DFT results

* NbPt2, (110) thin film, about 10 Å thick, with Ta for the outermost Nb: GAM work function 4.77 eV
* YScAg4 (P4/mmm), (101) surface plane, 10.0 Å film: vdW-DF3-opt2 work function 4.45 eV
* Ta6Ni7 (R-3m), (10-11) surface plane, 8.2 Å film: DFT (PBEsol) work function 4.39 eV
* Fe3Al4 (I4/mmm), (100) surface plane, 4.5 Å film: DFT (PBEsol) work function 4.26 eV
* YScPd4Sn2 (R-3m), (11-20) surface plane, 6.9 Å film: DFT-LDA work function 3.80 eV
* ordered Mn2Ga0.5Al2.5 (C2/m), (010) surface plane, 7.9 Å film: hybrid DFT (HSE06) work function 4.50 eV
* MnIr3 (P-6m2), (11-20) surface plane, 8.0 Å film: DFT (PBEsol) (remark: doubtful) work function 4.83 eV
* PtCu2 (P-3m1), (10-10) surface plane, 4.6 Å film: DFT (PBEsol) work function 5.25 eV
* bct Sn (I4/mmm), (101) surface, 7.7 Å film: DFT (PBEsol) work function 3.85 eV [experiment: Sn (I41/amd): work function 4.35 eV]
* Ta2Ir2AlSb (I-42d), (110) surface, 10.7 Å film: r2SCAN+D3(BJ)-ATM work function 4.38 eV
* Ru (Fm-3m), (110) surface, 12.0 Å film: AM05 work function 4.05 eV [experiment: Ru (hcp, P63/mmc): work function 4.71 eV (298 K)]
* MgY2S3 (I4/mmm), (001) surface plane, 8.2 Å film: hybrid DFT (HSE06) work function 1.93 eV
* BaIr2Sn2, (010) thin film, about 12 Å thick (on the ordered crystal's own axes): DFT-LDA work function 4.03 eV
* WSnS2Se2 (Cm), freestanding sheet, 2 layers: DFT-LDA (remark: doubtful) work function 5.91 eV
* ordered HfSb0.25As0.5P0.25 (P-6m2), (11-20) surface plane, 9.4 Å film: DFT (PBEsol) work function 4.07 eV
* Ag3Cu (P4/nmm), (100) surface plane, 7.1 Å film: hybrid DFT (HSE06) (remark: doubtful) work function 4.05 eV